Simulation summary

B20 chromium monosilicide / SCAN (remark: doubtful: it includes the strain energy of another functional's geometry) / E_f: -0.26 eV/atom [measured: formation enthalpy -15 kcal/mol (298 K)]
orthorhombic NbTaN2 (Imm2) / DFT (PBE) / E_f: -1.16 eV/atom
hexagonal VCu2N2Br (P-6m2) / DFT-LDA / E_f: -0.27 eV/atom
monoclinic ZrW2HfO8 (P2/m) / r2SCAN meta-GGA / E_f: -2.66 eV/atom
orthorhombic sodium metathioborate (Pmc2_1) / PET-MAD-S 1.6 (machine-learned potential) (remark: doubtful: it includes the strain energy of another functional's geometry) / E_f: -0.80 eV/atom
trigonal Sn2S3Se (P3m1) / MACE-MPA-0+D3(BJ) (machine-learned potential) / E_f: -0.51 eV/atom
monoclinic GaScN2 (C2/m) / DFT (PBEsol) (remark: doubtful: it includes the strain energy of another functional's geometry) / E_f: -1.10 eV/atom
orthorhombic Fe2DyLaO6 (Pmc2_1) / PBE+U / E_f: -2.88 eV/atom